Calculated properties

DFT-r2SCAN gives the (001) surface of Ta2NiRhBe2 (Cmcm) (no spin) an E_surf of 2.5 J/m².
DFT-HSE06 gives Ce2Lu2O7 (Fd-3m) a calculated Eg of 2.9 eV.
r2SCAN+D4 predicts that GaSCl (P3m1) has a V/N of 23 Å³/atom.
r2SCANh gives Ag48PbS23 (Amm2) a total magnetic moment per atom of 0.0 μB per atom.
the study of a defect (r2SCAN, along one configuration coordinate) gives Ni on Cu's site in Rb2Cu2TeS (Pmmn) a room-temperature spectral width of the acceptor emission of 0.31 eV and a Huang-Rhys factor of the defect of 23.2.
DFT-r2SCAN gives a N2OSr4(10-1) slab (P2/m) a work function Φ of 2.0 eV.
DFT-r2SCAN predicts that Al7NbO48Ta16 (Cm) has a formation energy from the elements of -3.0 eV atom⁻¹.
DFT-r2SCAN gives Mo2ScW (P4/nmm) a formation energy from the elements of 0.0 eV atom⁻¹.
Measurements on GeMnO3 (orthopyroxene, Pbca) find a density of 4.777 g/cm³ (calculated from lattice constants, X-ray diffraction). r2SCAN+U predicts that GeMnO3 ilmenite has a volumetric mass density of 5.57 g/cm^3 and a decomposition energy ΔEd (compound minus competing phases) of -11 meV atom⁻¹.
r2SCAN+rVV10 predicts that ordered SnSe0.75S1.25 (P3m1) has a V/N of 24 Å³/atom.
DFT-r2SCAN gives Gd2Ge2O7 (P41212) (remark: the magnetic order is undecided) a maximum local magnetic moment of 6.85 μ_B, a magnetization of 0.00 T and an energy change from FM to the most stable non-FM ordering of -2 meV per magnetic atom.
r2SCAN+U gives a CuIrO2(10-12) slab (P63/mmc) a work function Φ of 5.5 eV.
DFT-HSE06 predicts that O5Sc2Ti (P1) has a calculated Eg of 5.0 eV.
DFT-r2SCAN gives FeSi-type OsSi (P213) (no spin) an elastic shear modulus of 87.7 GPa and a Young modulus of 233 GPa.
DFT-r2SCAN gives the (010) surface of TiW2Cr2Co5Ge5 (Imm2) (remark: on (010), N next to Co and Cr, H to Cr and Ge) a final-state energy for NH3 dissociation onto adjacent sites (r2SCAN) of -1.39 eV.
DFT-r2SCAN predicts that the neutral O vacancy in BiO6ScSr2 (P21/c) (O-rich limit) has an E_form of 2.8 eV.